Computed values

the elpasolite Rb$_{2}$KFeF$_{6}$(100) surface (F-terminated, with 2 Rb beneath, from the bulk band edges) was studied in r²SCAN+U, where its conduction band minimum below the vacuum level equals 2.7 eV.

Within DD-RSH-CAM, Al on Zn's site in Cu2ZnSiTeS3 [Cm] is found to have a (0/+) donor level above the valence band of 1.77 eV, a (0/+) donor level below the conduction band of 0.39 eV, a (−/0) acceptor level above the valence band of 1.88 eV and a (−/0) acceptor level below the conduction band of 0.28 eV.